First-principles data

At the r²SCAN ΔSCF level, a Ga atom (neighbours O at 1.90, 1.95, 1.97, 2.00, 2.14 and 2.22 Å; nearest metal Ga at 2.89 Å; 2.63 Å from the defect) at interstitial H (charge +1; as a hydroxyl; nearest metals In at 2.6 Å, Ga at 2.6 Å, In at 2.7 Å, In at 2.8 Å and In at 3.5 Å) in amorphous ternary oxide containing indium and gallium in a mole ratio of 2 to 1 (remark: not checked against measurements; a learned potential made the glass; without the cell's charged background, about 0.2 eV higher per unit of positive charge) shows a Ga 2p binding energy relative to the average for gallium in the defect-free film of 0.19 eV.